Calculated properties

- Pca2₁ Hf$_{0.5}$Zr$_{0.5}$O$_2$, coherent with the (011) plane of the polar phase at +2% biaxial strain, in its own most stable orientation, one SQS supercell (Hf$_{16}$Zr$_{16}$O$_{64}$): PBEsol (remark: not checked against measurements) min(a$_{pc}$, b$_{pc}$, c$_{pc}$) 5.039 angstrom, second-longest pseudocubic lattice parameter 5.074 angstrom, longest pseudocubic lattice parameter 5.347 angstrom
- β-Si$_3$N$_4$(0001) with NH$_2$ and NH coverages of 6.0 and 6.0 nm⁻², band of the symmetric N-H stretch of weakly hydrogen-bonded NH2 bonded to Si (one mode per cell) at the reacting site before the step N-HfCl(NH2)2* + NH3 → N-Hf(NH2)3* + HCl (earlier: HfCl4 binds at N-H and loses Cl as HCl, then NH3 replaces the grafted group's Cl with NH2, releasing HCl (twice)), computational cell 1.5 nm² in area: rev-vdW-DF2 average length of the bonds undergoing the stretching vibration 1.022 angstrom
- Cl + Si(CH$_3$)$_4$ → HCl + Si(CH$_2$)(CH$_3$)$_3$ (abstraction, gas phase): transition-state theory with Eckart tunneling on ωB97M-V//ωB97X-D3(BJ) log10 of the high-pressure-limit rate constant (cm³ molecule⁻¹ s⁻¹) at 100 °C -9.7, log10 of the high-pressure-limit rate constant (cm³ molecule⁻¹ s⁻¹) at 200 °C -9.9, log10 of the high-pressure-limit rate constant (cm³ molecule⁻¹ s⁻¹) at 300 °C -10.0, log10 of the high-pressure-limit rate constant (cm³ molecule⁻¹ s⁻¹) at 400 °C -10.1
- α-cristobalite SiO$_2$(101) at a hydroxyl coverage of 4.9 nm⁻² (one OH per silanol Si), reaction O-AlEt(OH)* + H2O → O-Al(OH)2* + C2H6 (co-reactant's ligand exchange; following O-H* + AlEt3 → O-AlEt2* + C2H6 and then O-AlEt2* + H2O → O-AlEt(OH)* + C2H6; the grafted Al is bonded to one O and one OH of the surface), simulation box cross-sectional area: 1.63 nm2: transition-state theory on HSE06-D3(BJ)//r2SCAN+rVV10 with a CCSD(T) cluster correction (remark: r2SCAN+rVV10 missed its lab check on barriers) log10 of the rate constant (s⁻¹) for reaction from the adsorbed state at 400 °C 1.9